Calculated properties

Q: What does r2SCAN+D3(BJ) give for MgScMoO4 in Imma?
A: The V/N is 11 Å3/atom.

Q: What does r²SCAN give for Ti₃IrPdIn₃ in P-6?
A: The N(E) within ~0.2 eV of EF is 0.688 states/eV per atom.

Task: estimate the PET-OMat-S (machine-learned potential) result for ordered Hg₀.₄Mg₀.₆S₀.₄Te₀.₆ in R3m.
Answer: heat of formation -0.6 eV/atom

Task: estimate the r²SCAN result for Cu₄As in I4/m (-1.2% uniaxial strain parallel to [110]).
Answer: lattice parameter c 3.717 angstrom, density ρ 8.759 g/cm³, avg. NN distance rNN 2.530 angstrom, minimum first-shell distance around As 2.533 angstrom, longest As–neighbour distance in the first coordination sphere 2.657 angstrom and average transverse strain 0.495 %